Calculations on ordered Ba0.5Sr0.25Ca0.25 (space group P4mm) with PBEsol yield a calculated energy band gap of 0.0 eV.